Computed values

Pt<sub>2</sub>BaSb<sub>2</sub>(110) surface (C2/m), 19.1 Å thick
functional: r2SCAN+rVV10+SOC
calculated E<sub>gap</sub>: 0.0 eV
experimental value: bulk Pt2BaSb2 (monoclinic variant of CaBe2Ge2 type, C2/m): band gap = 0 eV (a metal, no gap)